First-principles data

- a-Al2O3 (7.2 OH/nm²), surface Al atom (bonded to 4 O, and to F of the adsorbate; 1.1 Å below the adsorbate-free surface's top heavy atom) beside reacted HF (split into F (on Al) and H (on O)), coverage 0.90 per nm²: PBEsol ΔSCF on r2SCAN+rVV10 geometries (remark: its lab check passed, but had no case like this; one small patch, and a learned potential made the glass; the surface is metastable, as it has a lower form; its calibration, in a metal, may not carry over; other products may be lower) Al 2p3/2 binding energy (referenced to the vacuum level of the adsorbate-free surface, calibrated to one measured line) 79.71 eV